DFT results

- isolated slab with 6 metal-atom layers built from bulk P42/nmc ZrO₂ in the (110) orientation, indexed in a 3.6 × 3.6 × 5.2 Å basis, double-sided replacement of oxygen with NH, 1 per side per 26 Å² cell: one-shot HSE06 on r2SCAN+rVV10 orbitals and geometries (remark: not checked against measurements; it may have no barrier to the lower form; only metastable) surface energy (mean of both faces, relative to the crystal and free NH3 and H2O at 0 K) 2.3 J m⁻², relative energy ΔE with the bulk m-phase (P21/c) and isolated NH₃ and H₂O at 0 K as reference states 741.7 meV per cation, energy of reaction of the bare film with NH₃ to release H₂O, per O replaced by NH (exothermic if negative) 0.923 eV
- isolated slab with 6 metal-atom layers built from bulk antipolar Pbca HfO₂ in the (100) orientation, indexed in a 10.0 × 5.2 × 5.0 Å basis, double-sided replacement of oxygen with NH, 1 per side per 26 Å² cell: one-shot HSE06 on r2SCAN+rVV10 orbitals and geometries (remark: not checked against measurements) surface energy (mean of both faces, relative to the crystal and free NH3 and H2O at 0 K) 2.6 J m⁻², relative energy ΔE with the bulk m-phase (P21/c) and isolated NH₃ and H₂O at 0 K as reference states 764.6 meV per cation, E(parent bulk) − E(monoclinic P21/c bulk) 56.9 meV per cation, energy of reaction of the bare film with NH₃ to release H₂O, per O replaced by NH (exothermic if negative) 1.033 eV
- unsupported (001) nanosheet comprising 6 cationic layers of orthorhombic Pca21-Hf₀.₅Zr₀.₅O₂, polarization along c, alternating Hf and Zr planes, 1×2 supercell, 1 O²⁻ moved from the negative to the positive surface per 53 Å² cell: PBEsol on r2SCAN+rVV10 geometries (remark: not checked against measurements; it may have no barrier to the lower form; only metastable) surface energy (mean of both faces) 1.8 J m⁻², E_rel (reference: bulk monoclinic P21/c) 559.3 meV per cation, vacuum level (VL) offset of the +P face with respect to the −P face -0.60 eV